DFT results

The reaction SiH3CH3(g) → SiH2CH3* + H* (dissociative adsorption; SiH2CH3 goes to the Ge atom and H to the Si atom) at two bonded surface atoms (bare Si and bare Ge) on otherwise H-covered Si(110) (1.25 nm² cell) was studied in transition-state theory on r2SCAN+rVV10 (remark: this method missed its lab check on barriers), where its lg(r/s⁻¹) per free surface site, gas → TS, 1 Torr, 400 °C equals 1.4, its lg(r/s⁻¹) per free surface site, gas → TS, 1 Torr, 600 °C equals 1.5, its lg(r/s⁻¹) per free surface site, gas → TS, 1 Torr, 800 °C equals 1.6, its lg(r/s⁻¹) per free surface site, gas → TS, 1 Torr, 1000 °C equals 1.7, its log10 k (s⁻¹) for barrier crossing from the adsorbed state, 400 °C equals 9.0 and its log10 k (s⁻¹) for barrier crossing from the adsorbed state, 600 °C equals 9.8.
Within transition-state theory on r2SCAN+rVV10, the etch step (*O)Si(CH3)3 + HCl(g) → *OH + SiCl(CH3)3(g) (HCl breaking the last Si-O back bond) on α-cristobalite SiO2(101) with 4.9 single silanols per nm² (1.63 nm² cell) (remark: this method missed its lab check on barriers) is found to have a common logarithm of the rate in s⁻¹ per empty site for crossing the barrier from the gas at 1 Torr and 25 °C of -15.3, a common logarithm of the rate in s⁻¹ per empty site for crossing the barrier from the gas at 1 Torr and 250 °C of -7.9, a common logarithm of the rate in s⁻¹ per empty site for crossing the barrier from the gas at 1 Torr and 600 °C of -3.9, a log₁₀ of the surface reaction rate constant k (s⁻¹) from the adsorbed state at 25 °C of -8.6 and a log₁₀ of the surface reaction rate constant k (s⁻¹) from the adsorbed state at 250 °C of 0.6.
Within transition-state theory on HSE06-D3(BJ)//r2SCAN+rVV10 with a ωB97M-V cluster correction, the reaction SiHCl3(g) → SiHCl2* + Cl* (dissociative adsorption) at the two atoms of one dimer (bare Si and bare Si) on otherwise hydrogen-covered Si$_{0.75}$Ge$_{0.25}$(001)-(2×1) surface (surface cell area 2.41 nm²) (remark: r2SCAN+rVV10 missed its lab check on barriers; one random arrangement of the alloy) is found to have a lg(r/s⁻¹) per free surface site, gas → TS, 1 Torr, 400 °C of 2.7, a lg(r/s⁻¹) per free surface site, gas → TS, 1 Torr, 600 °C of 2.4, a lg(r/s⁻¹) per free surface site, gas → TS, 1 Torr, 800 °C of 2.3, a lg(r/s⁻¹) per free surface site, gas → TS, 1 Torr, 1000 °C of 2.2, a log10 k (s⁻¹) for barrier crossing from the adsorbed state, 400 °C of 10.3 and a log10 k (s⁻¹) for barrier crossing from the adsorbed state, 600 °C of 10.6.
The etch step (*Si)(*SiF)2SiF + H2O(g) → (*Si)(*SiF)SiF(OH) + *SiHF (H2O breaking the Si-Si chain bond) on Si(110), with one F on each top Si atom (1.25 nm² cell) was studied in transition-state theory on RPBE//r2SCAN+rVV10 (remark: r2SCAN+rVV10 missed its lab check on barriers), where its common logarithm of the rate in s⁻¹ per empty site for crossing the barrier from the gas at 1 Torr and 25 °C equals -47.3, its common logarithm of the rate in s⁻¹ per empty site for crossing the barrier from the gas at 1 Torr and 250 °C equals -25.9 and its common logarithm of the rate in s⁻¹ per empty site for crossing the barrier from the gas at 1 Torr and 600 °C equals -14.3.
Within transition-state theory on rev-vdW-DF2//r2SCAN+rVV10, the reaction H2(g) + Cl* → H* + HCl(g) (exchange with a surface group; the two bonds swap partners) at a surface Ge atom on chlorine-terminated Ge(001)-2×1 surface (surface cell area 2.56 nm²) (remark: not checked against measurements) is found to have a lg(r/s⁻¹) per free surface site, gas → TS, 1 Torr, 300 °C of -10.1, a lg(r/s⁻¹) per free surface site, gas → TS, 1 Torr, 400 °C of -8.0 and a lg(r/s⁻¹) per free surface site, gas → TS, 1 Torr, 500 °C of -6.4.
The reaction SiH2(g) + CH3* → CH2(SiH3)* (insertion in a surface bond) at a surface Si atom at a step's edge on stepped (000-1) surface of 4H-SiC (bilayer step height), all other surface sites capped by H (H* on an Si next to the site, 2.62 nm² cell) was studied in transition-state theory on ωB97M-V//r2SCAN+rVV10 (remark: not checked against measurements; a structure isn't fully relaxed), where its lg(r/s⁻¹) per free surface site, gas → TS, 1 Torr, 1100 °C equals -0.5, its lg(r/s⁻¹) per free surface site, gas → TS, 1 Torr, 1350 °C equals 0.1 and its lg(r/s⁻¹) per free surface site, gas → TS, 1 Torr, 1600 °C equals 0.5.
Within transition-state theory on r2SCAN+rVV10, the etch step CH2F2(g) → CH2F (on 1 Hf and 1 O) + F (on 2 Hf) (CH2F2 breaking its C-F bond) on clean (001)-oriented slab of monoclinic HfO$_{2}$ (surface unit cell of 1.06 nm²) (remark: not checked against measurements; the surface is metastable, as it has a lower form) is found to have a log10 of the pseudo-first-order rate constant in s⁻¹ per free site, from the gas at 1 Torr and 250 °C of -0.7, a log10 of the pseudo-first-order rate constant in s⁻¹ per free site, from the gas at 1 Torr and 600 °C of 0.4, a log10 k (k in s⁻¹) at 25 °C, starting from the adsorbed state of -4.1, a log10 k (k in s⁻¹) at 250 °C, starting from the adsorbed state of 2.9 and a log10 k (k in s⁻¹) at 600 °C, starting from the adsorbed state of 6.7.
The etch step HCl(g) → Cl (on 1 Ti) + H (on 1 O) (HCl splitting its H-Cl bond, starting over Ti and O) on hydroxylated anatase TiO2(001), with 4.7 terminal OH per nm² (1.28 nm² cell) was studied in transition-state theory on RPBE//r2SCAN+rVV10 (remark: not checked against measurements), where its log10 of the pseudo-first-order rate constant in s⁻¹ per free site, from the gas at 1 Torr and 25 °C equals -4.2, its log10 of the pseudo-first-order rate constant in s⁻¹ per free site, from the gas at 1 Torr and 250 °C equals -1.1 and its log10 of the pseudo-first-order rate constant in s⁻¹ per free site, from the gas at 1 Torr and 600 °C equals 0.6.
The reaction OH* + MeSO3H → O3SMe* + H2O (surface group's replacement) on hydroxylated rutile SnO$_{2}$ (110) surface with terminal and bridging OH densities of 4.7 and 4.7 nm⁻² respectively (surface cell area 1.29 nm²) was studied in transition-state theory on RPBE//r2SCAN+rVV10 (remark: not checked against measurements; sensitive to the slab's thickness), where its lg(r/s⁻¹) per free surface site, gas → TS, 1 Torr, 100 °C equals -9.0, its lg(r/s⁻¹) per free surface site, gas → TS, 1 Torr, 200 °C equals -7.1, its lg(r/s⁻¹) per free surface site, gas → TS, 1 Torr, 300 °C equals -5.9, its lg(r/s⁻¹) per free surface site, gas → TS, 1 Torr, 400 °C equals -5.1, its log10 k$_{int}$ (k$_{int}$ in s⁻¹, from an intermediate) at 100 °C equals 2.0 and its log10 k$_{int}$ (k$_{int}$ in s⁻¹, from an intermediate) at 200 °C equals 4.2.
The etch step (*NH)2(*O)Si(OH) + HF(g) → (*NH)(*O)SiF(OH) + *NH2 (HF breaking the Si-N back bond) on non-crystalline Si$_{2}$N$_{2}$O with functional groups at areal densities of 1.7 nm⁻² (NH$_{2}$), 3.4 nm⁻² (OH) and 3.4 nm⁻² (NH) (Si center, neighbors before reaction O (1.62 Å), O (1.66 Å), N (1.70 Å) and N (1.73 Å), scission of the 1.73 Å bond, 1.18 nm² cell) was studied in transition-state theory on rev-vdW-DF2//r2SCAN+rVV10 (remark: r2SCAN+rVV10 missed its lab check on barriers; a higher saddle may lie on the way; its edge-sharing tetrahedra may be unusually reactive; one patch of a glass that a learned potential made; one site of one small amorphous model; the surface is metastable, as it has a lower form), where its common logarithm of the rate in s⁻¹ per empty site for crossing the barrier from the gas at 1 Torr and 250 °C equals 0.1, its common logarithm of the rate in s⁻¹ per empty site for crossing the barrier from the gas at 1 Torr and 600 °C equals 0.9, its log₁₀ of the surface reaction rate constant k (s⁻¹) from the adsorbed state at 25 °C equals -4.6, its log₁₀ of the surface reaction rate constant k (s⁻¹) from the adsorbed state at 250 °C equals 2.6 and its log₁₀ of the surface reaction rate constant k (s⁻¹) from the adsorbed state at 600 °C equals 6.5.
Within transition-state theory on r2SCAN+rVV10, the etch step (*N)2(*NH)Si(NH2) + HF(g) → (*N)2(*NH)SiF + NH3(g) (HF replacing NH2) on a-Si$_{3}$N$_{4}$ surface at coverages of 4.3 nm⁻² for NH$_{2}$ and 4.3 nm⁻² for NH (scission of the 1.71 Å bond at the Si with starting Si-N bonds of 1.71, 1.71, 1.81 and 1.85 Å, in-plane cell area 1.16 nm²) (remark: this method missed its lab check on barriers; its edge-sharing tetrahedra may be unusually reactive; one patch of a glass that a learned potential made; one site of one small amorphous model; other bonds change too; the surface is metastable, as it has a lower form) is found to have a common logarithm of the rate in s⁻¹ per empty site for crossing the barrier from the gas at 1 Torr and 250 °C of 0.1 and a common logarithm of the rate in s⁻¹ per empty site for crossing the barrier from the gas at 1 Torr and 600 °C of 0.9.
Within transition-state theory on rev-vdW-DF2//r2SCAN+rVV10, the reaction C3H8(g) → CH(CH3)2* + H* (dissociative adsorption; CH(CH3)2 goes to the Al rest atom and H to the Al adatom) at an adatom and the nearest rest atom (bare Al and bare Al) on clean AlN(0001)-2×2 with Al adatoms (1.00 nm² cell) (remark: r2SCAN+rVV10 missed its lab check on barriers) is found to have a lg(r/s⁻¹) per free surface site, gas → TS, 1 Torr, 1100 °C of -0.5, a lg(r/s⁻¹) per free surface site, gas → TS, 1 Torr, 1350 °C of 0.1 and a lg(r/s⁻¹) per free surface site, gas → TS, 1 Torr, 1600 °C of 0.4.